Within hybrid DFT (HSE06), In$_{2}$GaN$_{3}$ (P$\bar{3}$m1, trigonal) (uniaxially strained by -0.75% along [0001]) is found to have a computed direct gap E$_{g}$,dir of 1.755 eV. Li$_{2}$SnGeAs$_{2}$ (P1, triclinic) was studied in MACE-MPA-0 (machine-learned potential), where its lowest optical phonon frequency at Γ (imaginary shown as negative) equals 49.49 cm^-1. Ag$_{4}$SnBi (F$\bar{4}$3m, cubic) was studied in PET-MAD-S 1.6 (machine-learned potential) (remark: without LO-TO splitting), where its highest phonon wavenumber at q = 0 (without LO–TO splitting) equals 211 cm^-1. ZnGePAs (Cm, monoclinic) was studied in DFT (r2SCAN), where its DOS within ~0.4 eV of E$_{F}$ equals 0.070 states/eV per atom.